crystal; space group; case; theory; remark; result; lab value
orthorhombic SnSi3O8; Cmmm; arsenic dopant on an oxygen site (next to 3 Si), substituted fraction x = 1/32; PBEsol; -; "net μ_spin per cell 1 μ_B; largest local magnetic moment (spin contribution) 0.430 μ_B"; -
L10 NiCu(110); -; slab thickness = 10.6 Å; LDA; doubtful; density of states within about 0.2 eV of the Fermi energy 1.440 states/eV per atom; -
trigonal NbSn3S8; P-3m1; -; PET-MAD-S 1.6 (machine-learned potential); doubtful: it includes the strain energy of another functional's geometry; E_f -0.65 eV/atom; -
ZnSnPAs; Cc; (010) surface, 8.2 Å film; PBE; -; "average nearest-neighbor distance ⟨dNN⟩ 2.440 angstrom; slab thickness d between the centres of the outermost atoms 6.654 angstrom; min. internuclear distance 2.346 angstrom"; -
Sc2H3P3O9; P63/m; neutral O vacancy (2-fold site), 34-atom cell; PBE; -; "average nearest-neighbor outward relaxation at the defect site -0.399 angstrom; greatest distance moved by any host atom 0.493 angstrom"; -
tetragonal ScCuP2(100); P4/nmm; slab thickness = 7.2 Å; PBE; -; electron work function 4.20 eV; -
orthorhombic lanthanum dititanate (La2Ti2O7); Cmc2_1; yttrium dopant on a lanthanum site (7-fold site), substituted fraction x = 1/8; PBE; -; "lattice parameter along the a axis 3.881 angstrom; lattice parameter b 25.87 angstrom; lattice constant c 5.635 angstrom; average nearest-neighbor distance at the 7-coordinate dopant site 2.376 angstrom; atomic volume change ΔΩ/Ω0 -1.210 %"; -
rhombohedral CdZnGe2O6; R3; -; HSE06; -; calculated band gap 3.51 eV; -
monoclinic W2MoSiGe5; C2; -; RPBE; doubtful: it includes the strain energy of another functional's geometry; E_f 0.08 eV/atom; -
MoReS3Se; Pm; sheet, 3 layers; rVV10; doubtful; electron work function 4.40 eV; -
Al2Ga2Te2SeS; -; ultrathin sheet; PBEsol; doubtful; electron affinity 4.05 eV; -
cubic Al3BP4; P-43m; -; vdW-DF-C09; -; mixing energy relative to AlP and BP in the F-43m structure 154.5 meV atom⁻¹; -
GeSi3O8; Cmmm; -; PBE0@PBE; -; "calculated largest eigenvalue gap in the neighborhood of the Fermi level 6.694 eV; calculated E_gap (HOMO-LUMO) 6.694 eV"; -
BiSbSTe2; -; phosphorus dopant on a tellurium site (next to 2 Bi and 1 Sb) in a sheet, 12.5% P doping; PBEsol; doubtful; electron work function 5.21 eV; -
cadmoselite (cadmium(II) selenide); -; (10-10) surface plane, slab thickness = 11.4 Å; LDA; -; calculated minimum direct band gap 1.020 eV; bulk CdSe (P63mc): band gap 1.7 eV (300 K)
tetragonal double perovskite Sr2GaSbO6(100); -; slab thickness = 11.0 Å; PBEsol; -; electron affinity 4.98 eV; -
orthorhombic TaW3Se8; Pmm2; neutral tungsten self-interstitial, supercell size: 24 atoms; optB88-vdW; -; density of states within about 0.4 eV of the Fermi energy 0.238 states/eV per atom; -
NaCl-type thallous iodide(001); -; slab thickness = 7.1 Å; PBE; -; "average nearest-neighbor distance ⟨dNN⟩ 3.326 angstrom; slab thickness d between the centres of the outermost atoms 3.343 angstrom; min. internuclear distance 3.326 angstrom"; -
tetragonal Ga4AlAs5; I-4; -; PBEsol; -; E_f -0.33 eV/atom; -
Na4Ni2AlGaF14; C2/m; -; r²SCAN; not the ground state; largest local magnetic moment (spin contribution) 1.720 μ_B; -
hexagonal KZnP; P6_3/mmc; neutral zinc vacancy, biaxial ε∥ = -1% on (0001), 24 atoms/cell; PBE; -; "average nearest-neighbor outward relaxation at the defect site 0.016 angstrom; greatest distance moved by any host atom 0.110 angstrom"; -
GaAl2As3; I-4m2; (100) surface, 6.0 Å film; MACE-MPA-0 (machine-learned potential); -; E_surf 0.63 J/m2; -
cubic Na2CdSi(110); F-43m; slab thickness = 7.4 Å; PBEsol; -; electron work function 2.72 eV; -
orthorhombic tantalum(V) oxide (Ta2O5); Cmmm; (010) surface plane, slab thickness = 6.6 Å; r²SCAN; -; E_surf 0.82 J/m2; -